Sb8SeS5Te6 in Pm
functional: r2SCAN+D3(BJ)
volumetric mass density: 5.714 g/cm^3
average nearest-neighbor distance ⟨d_NN⟩: 2.813 Å
a: 7.177 Å
b-axis lattice constant: 4.095 Å
lattice constant c: 19.73 Å
lattice angle β of the conventional cell: 97.19 deg

C22H32O4 in P-1
functional: HSE06+D3(BJ)
calculated E_g: 4.1 eV

Al1 La1 O6 Sc1 Y1 in R3
functional: HSE06
calculated direct band gap: 6.270 eV

La1 Ni2 O6 Ta1 in R3
functional: r2SCAN
cell volume per atom: 12 Å³ per atom

ordered BaMg0.75Zn0.25 in P4/mmm
functional: LDA
formation energy per atom: -0.1 eV/atom

Al1 Ba2 Br1 O3 in P4/nmm
functional: MS1
cell volume per atom: 19 Å³ per atom

Cu5 Pt1 Ta1 Ti1 in Pmm2
functional: PBEsol
Debye temperature from elastic constants: 296.7 K

B1 Ba1 Ga1 O4 in Pnma
functional: B3LYP
calculated direct band gap: 5.820 eV

As1 Sc4 Se3 Te1 in P-1, ordered, space group P-1, 44% unlike pairs
functional: PBEsol
cell volume per atom: 22 Å³ per atom

Cd2 Pb3 S6 Sn1 in P3m1
functional: PET-OMAD-S (machine-learned potential)
cell volume per atom: 23 Å³ per atom

PtNb2Te6 in C2/m, at 2 GPa
functional: r2SCAN+rVV10
near-Fermi-level density of states (DOS, window half-width ≈ 0.2 eV): 0.245 states/eV per atom

Bi1 Mn1 Na1 in P4/nmm
functional: HSE06
remark: doubtful: it includes the strain energy of another functional's geometry
formation energy per atom: -0.3 eV/atom

ordered Ga0.25Al0.75As in R3m, biaxially strained by -2% in the (0001) plane
functional: GFN1-xTB (tight binding)
cell volume per atom: 22 Å³ per atom

Al1 Cr1 V1 in I4mm
functional: optB88-vdW
near-Fermi-level density of states (DOS, window half-width ≈ 0.2 eV): 0.665 states/eV per atom
average electron speed at the Fermi level: 2.718 10⁵ m/s

Mn1 O6 Sr1 W1 in P312
functional: PBEsol
cell volume per atom: 13 Å³ per atom

C10H10Br4N2Pt in C2/m, shear strain of +4.5% between the [001] and [010] directions
functional: r2SCAN+D3(BJ)
remark: doubtful
hole effective mass m_h* harmonically averaged over directions: 3.342 m_e

Fe5 Si1 in P-3m1, biaxially strained by +1% in the (0001) plane
functional: PBEsol
a: 3.965 Å
lattice constant c: 4.782 Å
volumetric mass density: 7.839 g/cm^3
average nearest-neighbor distance ⟨d_NN⟩: 2.390 Å
d_min(Fe–first shell): 2.389 Å
maximum first-shell Fe–neighbour separation r_max: 2.426 Å

Heusler FeCo2Ge, biaxially strained by -3% in the (110) plane
functional: LAK
near-Fermi-level density of states (DOS, window half-width ≈ 0.2 eV): 0.141 states/eV per atom
spin polarisation in the vicinity of the Fermi level: 99.03 %
highest spin moment of any atom: 3.108 μ_B

Au1 Cd3 Sr4 in Pmm2
functional: PBEsol
remark: doubtful: it relaxed to a cell whose proportions differ from the given one's by over 8%
near-Fermi-level density of states (DOS, window half-width ≈ 0.2 eV): 0.853 states/eV per atom
Voigt–Reuss–Hill shear modulus: 10.11 GPa
Young's modulus E in the Hill approximation: 27.12 GPa
ν_H: 0.341
isotropic aggregate V_P: 2.721 km/s
transverse acoustic velocity v_T in polycrystalline form: 1.336 km/s

Bi1 S2 in C2/m, under uniaxial strain of +1.6% in the [001] direction
functional: r2SCAN+D3(BJ)
average electron effective mass: 0.46 m_e

ordered Cd0.5Zn0.5Te in Pna21
functional: PBEsol
cell volume per atom: 31 Å³ per atom

Ni3 Pb1 in Pm-3m, at the lattice parameters of Pd3Pb
functional: BLYP
total magnetic moment per atom: 0.0 μB/atom

MoReS4 in P21/m
functional: rev-vdW-DF2
cell volume per atom: 18 Å³ per atom

Y2HgAl in P4/mmm
functional: PBEsol
elastic stiffness constant C13: 63.28 GPa
elastic stiffness constant C33: 91.87 GPa
elastic stiffness constant C44: 54.82 GPa
ν_H: 0.295
isotropic aggregate V_P: 4.045 km/s
transverse acoustic velocity v_T in polycrystalline form: 2.181 km/s